* Ge1 Hf1 O8 Sn2 (No. 35): DFT (PBEsol) compression modulus 207 GPa
* Hf3 Mg3 Ni1 Pd5 (No. 35): SevenNet-l3i5 (machine-learned potential) compression modulus 82 GPa
* Li3PSe3S (Cm): DFT (PBEsol) compression modulus 30 GPa
* Au1 Si1 Sn2 Sr1 (No. 107): PET-OMat-S (machine-learned potential) compression modulus 57 GPa
* Br1 Fr2 I5 Rb4 (No. 12): DFT (PBEsol) compression modulus 11 GPa
* Ba1 Bi1 Ga1 (No. 156): DFT-LDA compression modulus 40 GPa
* Mg1 S6 Zn5 (No. 25): DFT (PBEsol) compression modulus 75 GPa
* Hf2 Ir1 O8 Ta1 (No. 35): r2SCAN meta-GGA compression modulus 250 GPa
* As2 Ba3 P1 (No. 189): PET-OMAD-S+D3(BJ) (machine-learned potential) compression modulus 39 GPa
* Al1 Ta1 Ti1 (No. 194): DFT (PBEsol) compression modulus 156 GPa
* InGaAl2O6 (R-3): DFT (PBEsol) compression modulus 172 GPa
* N3 Nb1 Ti1 Zr1 (No. 182): MACE-MPA-0 (machine-learned potential) compression modulus 289 GPa
* Cu3 Sc3 Se8 Si1 (No. 81): PET-OMAD-S (machine-learned potential) compression modulus 50 GPa
* Al2 Cu1 Pt1 (No. 119): EAM (force field) compression modulus 145 GPa
* B3As2N (Cmc21): GFN1-xTB (tight binding) compression modulus 206 GPa
* Mg2Hf4CN (P-3m1): DFT (PBEsol) compression modulus 110 GPa
* B2 Mo1 Ti2 (No. 127): PET-MAD-S 1.6 (machine-learned potential) compression modulus 191 GPa
* Ca1 O4 Rb2 Sn1 (No. 10): DFT (PBEsol) compression modulus 82 GPa
* Cu1 Hf1 Mo1 Ti1 (No. 99): DFT (PBEsol) compression modulus 152 GPa
* MgNi2Ga (P4/mmm): HSE06 hybrid DFT compression modulus 130 GPa
* Ge1 Si1 (No. 51): DFT (PBEsol) compression modulus 81 GPa
* C5 Si4 Sn1 (No. 82): PET-OMAD-S+D3(BJ) (machine-learned potential) compression modulus 204 GPa
* TaNb2W3 (Amm2): PET-OMAD-S (machine-learned potential) compression modulus 218 GPa
* Al1 As4 Ga3 In2 Sb2 (No. 8): DFT (PBEsol) compression modulus 56 GPa